First-principles data

Task: estimate the r2SCAN+rVV10 result for the (211) surface of Heusler Au2ZrIn in Fm-3m.
Answer: work function 4.2 eV

Task: estimate the r2SCAN+rVV10 result for the (100) surface of La4Ni2Ru in I-42d (no spin).
Answer: work function 2.6 eV

Task: estimate the DFT (r2SCAN) result for the AsCoHfZr(10-1) surface in P21/m, #11.
Answer: work function 3.2 eV

Task: estimate the DFT (r2SCAN) result for the Au4Cu3(001) surface in I4/mmm, #139.
Answer: work function 4.9 eV

Task: estimate the DFT (r2SCAN) result for the (110) surface of ScNiCu in Imma (no spin).
Answer: work function 3.6 eV

Task: estimate the DFT (r2SCAN) result for the N3Sc4(0001) surface in R-3m, #166.
Answer: work function 4.7 eV

Task: estimate the DFT (r2SCAN) result for the B2MoNb2(211) surface in P4/mbm, #127.
Answer: work function 4.1 eV

Q: What does DFT (r2SCAN) give for the GaPtY(201) surface in Pnma, #62?
A: The work function is 3.5 eV.

Task: estimate the r2SCAN+rVV10 result for the Cu4LaSc(0001) surface in P6/mmm, #191.
Answer: work function 2.4 eV

Task: estimate the DFT (r2SCAN) result for the CuIn4Li(103) surface in I4/mcm, #140.
Answer: work function 3.9 eV

Q: What does DFT (r2SCAN) give for the (221) surface of Nb6GeSb in Pm-3?
A: The work function is 3.8 eV.

Task: estimate the DFT (r2SCAN) result for the C2Hf8N3(310) surface in C2/m, #12.
Answer: work function 3.5 eV